| Compound | System | Method | Remark | Result |
|---|---|---|---|---|
| an O vacancy with added H and F near the interface of orthorhombic Hf0.5Zr0.5O2(100) on amorphous SiO2 | 0.7 Å into the orthorhombic Hf0.5Zr0.5O2 from interface 1 | HSE06 | one site in one model; its depth differs with its charge; this method missed its lab check | Fermi energy, from the orthorhombic Hf₀.₅Zr₀.₅O₂ VBM, at which charge states +2 and 0 are equally stable 4.25 eV; Fermi energy, from the orthorhombic Hf₀.₅Zr₀.₅O₂ VBM, at which charge states 0 and -2 are equally stable 5.20 eV |
| hydrogen interstitial near the interface between orthorhombic Hf₀.₅Zr₀.₅O₂(100) and amorphous Al₂O₃ | 0.2 Å into the orthorhombic Hf0.5Zr0.5O2 from interface 2, bonded to 1 O at charge +1, bonded to 1 Al at charge -1 | TASK | one site in one model; a metastable level in HSE06; the H stays a proton, with its electrons on the stack's own atoms; the same calculation in HSE06 missed its lab check | Fermi energy, from the orthorhombic Hf₀.₅Zr₀.₅O₂ VBM, at which charge states +1 and 0 are equally stable 4.72 eV |